Simulation summary

crystal, system, theory, remark, energy relative to the preferred form with site symmetry -3 [eV], mean nearest-neighbor distance of Ge [Å], shortest nearest-neighbor distance of Ge [Å], longest nearest-neighbor distance of Ge [Å], displacement of Ge from the lattice site [Å]
"Ge-substituted In2O3 (Ia-3, 1.56% of In atoms replaced, dopant density 4.8×10²⁰ cm⁻³)", "periodic array of neutral dopants, site beside 6 O, at the undoped r2SCAN lattice, a competing form, moved to the site beside 6 O, site symmetry 2", r²SCAN, not checked against measurements, 0.22, 1.979, 1.916, 2.068, 0.00